First-principles data

Crystal; Method; Remark; Result; measured
Fm-3m NdTe(100) on Fm-3m Pt(100); r2SCAN+rVV10; -; "interface separation energy 3.11 J m-2; shortest nearest-neighbor distance across the interface 2.61 Å; CPD -2.73 eV"; -
PdSe2/WSeTe heterobilayer; r2SCAN+rVV10 with HSE06 band edges; this method failed a lab check: barrier for holes; valence band discontinuity ΔEv (positive if higher in WSeTe) 1.18 eV; -
YH2(111) [Fm-3m] deposited on NiSi2(111) [Fm-3m], lattice match 2; r2SCAN+rVV10; -; "interface separation energy 1.91 J m-2; shortest nearest-neighbor distance across the interface 2.73 Å; CPD -1.84 eV"; -
Pt(001) in contact with B-type pentoxide-structured Ta2O5(111); r2SCAN+rVV10 with HSE06 band edges; -; electron injection barrier 1.73 eV; Pt on Ta2O5: Schottky barrier for electrons = 0.7 eV (film, in Pt/Ta2O5/HfO2-x/Ti memristor stack)